Computed values

Formula & Space group & Functional & Result \\
\hline
Ta4Nb5Ru & P4/mmm & r2SCAN meta-GGA & Fermi-level density of states g(E$_{F}$) in the presence of SOC 1.02 per eV per atom; cohesion energy calculated with SO coupling 6.88 eV atom⁻¹ \\
Os$_{4}$Y$_{5}$Ge$_{10}$ & #127 & r2SCAN meta-GGA & Fermi-level density of states g(E$_{F}$) in the presence of SOC 0.52 per eV per atom \\
HfYLa$_{2}$N$_{4}$ & #10 & r2SCAN meta-GGA & Fermi-level density of states g(E$_{F}$) in the presence of SOC 0.17 per eV per atom; cohesion energy calculated with SO coupling 6.34 eV atom⁻¹ \\
Sr$_{3}$SbO$_{6}$ & #148 & r2SCAN meta-GGA & Fermi-level density of states g(E$_{F}$) in the presence of SOC 0.71 per eV per atom \\